- Rb3Co2Cl8 (space group R-3m): hybrid DFT (HSE06) largest sphere-integrated Co moment magnitude 2.77 Bohr magnetons, largest sphere-integrated Cl moment magnitude 0.11 Bohr magnetons
- BaAgIn₃ (space group Cmcm): DFT (r2SCAN) L* 78, CIELAB a* (+ red, − green) 3, CIELAB b* -2, chroma C* 4